Calculated properties

| crystal | system | functional | shortest bond from adsorbate Ru to surface Ru [Å] | shortest bond from adsorbate C to surface Ru [Å] | shortest bond from adsorbate O to surface Ru [Å] | longest C-C bond length within the adsorbate [Å] | longest Ru-O bond length within the adsorbate [Å] | longest C-O bond length within the adsorbate [Å] |
|---|---|---|---|---|---|---|---|---|
| Ru(acac)(CO) on Ru(10-11) | acac: acetylacetonate | rev-vdW-DF2 | 2.52 | 2.15 | 2.08 | 1.52 | 2.10 | 1.43 |